compound & space group & system & functional & atomic volume [A^3/atom] \\
\hline
ordered Ba0.5Ca0.5TiO3 & Fm-3m & under biaxial strain of +1% in the (110) plane & PBEsol & 12.1 \\
trigonal ordered Sc$_{0.5}$In$_{0.5}$N & #156 & biaxially strained by +0.75% in the (0001) plane & PBEsol & 14.8 \\
orthorhombic ordered Zr$_{0.5}$Ti$_{0.5}$O$_2$ & #65 & - & PET-OMAD-S (machine-learned potential) & 11.5 \\
tetragonal VTaSe$_5$ & #107 & pressurized to 4 GPa & PBEsol & 32.8 \\